Computed values

Formula	Space group	System	Method	Result	experiment
Y2ZrRh3	#164	-	PBEsol	lowest optical phonon frequency at Γ (imaginary shown as negative) 79.92 1/cm; phonon-limited in-plane resistivity ρab at room temperature 20.31 micro-ohm cm; phonon-limited electrical resistivity ρc at room temperature 22.04 micro-ohm cm; electron-phonon coupling constant λ 0.437; electron mean free path at room temperature 6.825 nm	-
LiZn2AlSe4	#121	-	HISS	lowest optical phonon frequency at Γ (imaginary shown as negative) 81.93 1/cm	-
3C-SiC	#216	+1.5% [110]/[001] shear strain	r2SCAN	lowest optical phonon frequency at Γ (imaginary shown as negative) 789.0 1/cm; relative permittivity εr (electronic contribution, averaged over directions) 6.524; static refractive index n(0) averaged over directions 2.554	unstrained SiC (3C, F-43m): electronic permittivity = 6.52 (300 K); unstrained SiC (beta, F-43m): refractive index = 2.66 (at 568 nm)
CoNi3Fe2	#10	-	PBEsol	lowest optical phonon frequency at Γ (imaginary shown as negative) 125.3 1/cm	-